DFT results

Calculations on tetragonal HfZrIr2Co2In2 (P-4m2, No. 115) (-2.4% (001) biaxial strain) with DFT (LDA) (remark: doubtful) yield a strain energy of -1.312 meV atom⁻¹ and an average of the two in-plane principal stresses (tension taken as positive) of 2.991 GPa.
Calculations on trigonal BaSrIn2Sb2 (P-3m1, No. 164) with DFT (r2SCAN) yield an E_f of -0.80 eV per atom.
Calculations on trigonal NaLa2Se3 (P-3m1, No. 164) with DFT (r2SCAN) yield an atomic volume of 28.4 Å³ per atom.
Calculations on monoclinic Pb3SnS4 (C2/c, No. 15) with HSE03 yield a computed bandgap of 0.40 eV.
With SevenNet-0 (machine-learned potential), we obtain for orthorhombic Sc2PSbO8 (Cmmm, No. 65) a bulk modulus B of 180 GPa.
With DFT-PBEsol, we obtain for orthorhombic La4PtSeS2 (Imma, No. 74) (Imma ordering, 62% unlike pairs) an atomic volume of 25.9 Å³ per atom.
Calculations on cubic IrRhZnAl (P-43m, No. 215) with SCAN (remark: doubtful: it includes the strain energy of another functional's geometry) yield an E_f of -0.82 eV per atom.
Calculations on CTe2 (Cmce) (at 1.5 GPa) with HSE06+D3(BJ) (remark: without LO-TO splitting) yield a highest optical phonon frequency at Γ of 1077 cm⁻¹.
Calculations on tetragonal Ni2AuIn (P42/mmc, No. 131) with DFT-PBEsol yield a DOS within ~0.4 eV of EF of 0.645 states/eV per atom and an E − E(Fm-3m ordering) of 42.69 meV atom⁻¹.
With HSE06+D3(BJ), we obtain for Ag8CuSn3 (P3m1) an atomic volume of 18.3 Å³ per atom.
Calculations on monoclinic Ir7Al3 (C2/m, No. 12) (+1% (010) biaxial strain) with DFT (r2SCAN) yield a DOS within ~0.2 eV of EF of 0.508 states/eV per atom, a strain energy of 3.728 meV atom⁻¹ and an average of the two in-plane principal stresses (tension taken as positive) of 4.106 GPa.
Calculations on monoclinic SrPb5Te6 (C2/m, No. 12) (-3% (001) biaxial strain) with DFT (r2SCAN) yield an electron effective mass of 0.16 m0.